DFT results

* infinite-layer LaNiO2, at 15 GPa: HSEsol density of states N(E) averaged over approximately EF ± 0.2 eV 0.081 states/eV per atom, spin polarization P close to the Fermi level 72.19 %, largest on-site spin moment 0.947 μ_B
* orthorhombic O4Pb3 (Pbam): r2SCAN+rVV10 directionally averaged hole effective mass (harmonic mean) 0.447 m_e
* tetragonal Al4Ge2NiY2 (I4/mmm), -1.2% biaxial strain in the (110) plane: DFT (PBEsol) strain energy per atom 3.886 meV per atom, direction-averaged in-plane stress σip (positive for tension) -2.922 GPa
* trigonal BiBr6CdCs (P312): PET-OMAD-S (machine-learned potential) (remark: without LO-TO splitting) highest phonon wavenumber at q = 0 (without LO–TO splitting) 159 cm^-1
* hexagonal HgO (P63mc): DFT-LDA density of states N(E) averaged over approximately EF ± 0.2 eV 0.089 states/eV per atom
* C14H16Cl2N2O6 (P-1), at 4 GPa: r2SCAN+D3(BJ)-ATM (remark: doubtful) electron effective mass 5.14 m_e
* cubic Ba2CoO6P (Fm-3m): DFT (PBEsol) ΔEf -2.08 eV atom⁻¹
* monoclinic GaIn3SeTe3 (Cm), +1.5% uniaxial strain along [010]: r2SCAN meta-GGA density of states N(E) averaged over approximately EF ± 0.2 eV 0.394 states/eV per atom, strain energy per atom 0.832 meV per atom, tension-positive uniaxial stress 0.665 GPa
* In2Si2O7 (P21/m): r2SCAN meta-GGA (remark: doubtful) directionally averaged hole effective mass (harmonic mean) 3.710 m_e
* orthorhombic BiF6NO2 (Cmmm): HLE17 (remark: doubtful) directionally averaged hole effective mass (harmonic mean) 5.930 m_e
* Sn2BO3Br (P321), on the lattice of Pb2BO3Br: MACE-MPA-0 (machine-learned potential) bulk modulus B 20 GPa
* tetragonal Ir5Ni2 (I4/mmm), at 2 GPa: PBEsol+DMFT largest local d moment surviving at long times in the paramagnet 0.184 μ_B, largest unscreened (instantaneous) d-shell local moment 1.051 μ_B, quasiparticle mass renormalization 1.292
* monoclinic Ba2CCl2N2 (C2/m): DFT (PBEsol) electron effective mass 0.48 m_e
* rhombohedral Cd3Hg2S4Te (R3m), +2.25% biaxial strain in the (10-10) plane: r2SCAN meta-GGA strain energy per atom 5.489 meV per atom, direction-averaged in-plane stress σip (positive for tension) 1.569 GPa
* monoclinic Cl2HgPb2S2 (C2/m), +3% biaxial strain in the (001) plane, other dimensions held: HSE06 hybrid DFT calculated smallest direct gap 3.163 eV, strain energy per atom 8.223 meV per atom, direction-averaged in-plane stress σip (positive for tension) 1.334 GPa
* orthorhombic ordered In0.625Ga0.375N (C222): HSE06 hybrid DFT lowest photon energy hν with α ≥ 10 μm⁻¹ 3.657 eV, reflectivity at 589 nm 23.87 %, refractive index n (λ = 589 nm) 2.910, extinction coefficient k at 589 nm 0.030, refractive index n (λ = 193 nm) 2.913, extinction coefficient k at 193 nm 2.140